DFT results

crystal, case, method, Wiberg bond index between Pt and the ring N of the ligand, Pt–OH Wiberg bond index, lowest Wiberg index between platinum and an aqua ligand, largest Pt–O(water) Wiberg bond index
aqueous [Pt(CH3N5)(OH)(H2O)2]⁺ ion, "square planar, singlet, ligand bound by 1 ring N, protonated at ring N; ligand, in any protonation state: 5-aminotetrazolate", ωB97M-V/SMD//B3LYP-D4 with no outer waters, 0.49, 0.55, 0.29, 0.30
aqueous [Pt(C6H5N3)(OH)(H2O)2]⁺, "square planar, singlet, ligand bound by 1 ring N, protonated at ring N; ligand, in any protonation state: benzotriazole", ωB97M-V/SMD//B3LYP-D4 with no outer waters, 0.50, 0.56, 0.28, 0.29